First-principles data

[DFT (LDA)] WS₃ (space group Pm3̄m) (remark: doubtful): energy relative to the P4/nmm structure = 9.34 meV/atom